r2SCAN with the coupling to phonons run on Y2MoRu3 (P63/mmc) finished: Sommerfeld coefficient γ in r2SCAN = 19.52 mJ/(mol K²)